When AlN (hexagonal, P63mc) with 6.25% O occupancy on the N site (3.0×10²¹ cm⁻³) (periodic array of neutral dopants, at the undoped r2SCAN lattice, no spin-orbit coupling) is calculated with HSE06 on r²SCAN geometries (remark: not checked against measurements), the calculated band gap of the undoped host is 5.584 eV.

When Be-doped 4H-SiC (P6₃mc, 1.3×10²¹ cm⁻³, 2.78% of C sites substituted) (periodic array of neutral dopants, site beside 4 Si (quasi-cubic), at the undoped r2SCAN lattice, site symmetry 3m, no spin-orbit coupling) is calculated with TASK on r²SCAN geometries (remark: not checked against measurements), the calculated band gap of the undoped host is 2.955 eV.